Ti diffusion along the coincidence interface of Cu(111) with Ru(0001), matched at 13:12 surface cells, rotated by 16.1°, Ru strained by -2.7% and -2.7%
functional: DFT-r2SCAN
remark: this method missed its lab check; an idealized interface
energy of Ti in the substitutional position above its ground-state configuration there: 0.00 eV
energy difference between the substitutional Ti–vacancy pair on Cu sites and the most stable state of Ti there: 0.76 eV